The (101) surface of Ta5Mo4 (I4/mmm) (12.1 Å film) was studied in DFT (r2SCAN), where its specific surface energy equals 3.22 J/m^2.

Within hybrid DFT (HSE06), monoclinic As3 Cr1 Mo1 P1 (Cm) is found to have a volume per atom of 15.0 A^3/atom.

Within HSE06+D3(BJ), neutral Sᵢ in trigonal ordered Hf₀.₅Zr₀.₅S₁.₂₅Se₀.₇₅ (P3m1) (36 atoms per supercell, pure elements as reference) (remark: doubtful: it includes the strain energy of another functional's geometry) is found to have a formation enthalpy of 0.70 eV.

Within SCAN+rVV10, neutral Oᵢ in rhombohedral Ga4 Ni3 Sr3 (R3m) (30 atoms per supercell, pure elements as reference) (remark: doubtful: it includes the strain energy of another functional's geometry) is found to have a formation enthalpy of -3.93 eV.

Within DFT (r2SCAN), Se_As (next to 1 B) in monoclinic Al4 As3 B2 Sb3 (Cm) (x_Se = 11.1%) is found to have a unit-cell parameter a of 17.33 Å, a lattice parameter b of 3.992 Å, a c-axis length of 8.004 Å, a mean distance between the dopant and the closest atom of 2.240 Å and an atomic volume change ΔΩ/Ω_0 of 0.283 %.

A 2D form of monoclinic As1 Sb2 Se2 (C2/m) (2L) was studied in PBEsol+D3(BJ), where its computed smallest valence-to-conduction band gap at the same k-point equals 0.550 eV.

a (1 0 0)-oriented orthorhombic Al1 Ca1 Zn1 surface (Imm2) (6.8 Å slab) was studied in SevenNet-l3i5 (machine-learned potential), where its specific surface energy equals 0.72 J/m^2.

Within HSE12s, a (1 1 0)-oriented orthorhombic Mo6 Nb1 Ta1 Ti1 surface (Fmm2) (8.6 Å slab) is found to have a computed band gap of 0.00 eV.